| Compound | Space group | Case | Functional | Remark | Result |
|---|---|---|---|---|---|
| CaAuIn2 | Cmcm | r2SCAN structure, axes a < c < b | PBEsol | - | Sharvin conductance per unit area through the (111) plane 0.406 ×10¹⁵ S/m² |
| Os | P63/mmc | free-standing 4.1 nm thick (0001) film, 19 atomic layers | RPBE on rescaled r2SCAN geometries | this method missed its lab check on elements' work functions | Φ 5.15 eV |
| oxygen vacancy (V_O) in amorphous indium gallium oxide with In:Ga = 2:1 | - | simulation cell of 180 atoms, sample ID 6, Fermi level at the conduction band bottom, energies vs. ½O2 | DD-PBE0 | a learned potential made the glass; not checked against measurements; corrected for the glass's own relaxation | formation energy at the most stable site in charge state +2 2.07 eV |
| In-Ga-Zn oxide (amorphous, 2:1:1 metal atomic ratio) | - | O atom (bonded to 1 In, 2 Ga and 1 Zn; 3.59 Å from the defect) at interstitial H (charge -1; as H on metal; nearest metals Zn at 1.6 Å, Zn at 1.7 Å, In at 2.6 Å, Ga at 2.9 Å and Zn at 3.2 Å) | HSE06 on r2SCAN geometries | such values missed their lab check; a learned potential made the glass; usually not the lowest form at this charge; includes a lasting rearrangement of the glass | ¹⁷O quadrupolar coupling constant C_Q -3.25 MHz |